Computed values

A self-localized hole in 2H-WTe2 was studied in r2SCAN+rVV10 (remark: no self-trapped carrier was found), where its polaron self-trapping energy equals 0.00 eV.
A self-trapped electron in AgCu2PS4 [Pmn21] was studied in r2SCAN (remark: no self-trapped carrier was found), where its polaron self-trapping energy equals 0.00 eV.